Simulation summary

## Pt (platinum) in Fm-3m, No. 225, step edge parallel to [010] between (100) terraces, vicinal model: unreconstructed (701), single-height steps, terrace width = 13.7 Å
DFT-PBEsol results
remark: rough, as it depends on the slab's thickness; such dipoles came out smaller than the few measured ones
step dipole moment per repeat unit (positive when it reduces the work function): 0.142 D